Calculated properties

An O atom (bonded to 1 In, 1 Ga and 1 Zn; 3.37 Å from the defect) at interstitial H (charge +1; as a hydroxyl; nearest metals In at 2.3 Å, Ga at 2.4 Å, In at 2.5 Å, Ga at 2.6 Å and Ga at 2.9 Å) in InGaZnO4 in the amorphous phase was studied in r2SCAN (remark: not checked against measurements; a learned potential made the glass; without the cell's charged background, about 0.2 eV higher per unit of positive charge; with the core hole its sign may differ), where its initial-state O 1s binding energy relative to the average for oxygen in the defect-free film equals 0.05 eV and its initial-state contribution to the O 1s binding energy shift, referenced to the same atom with no defect present equals 0.05 eV.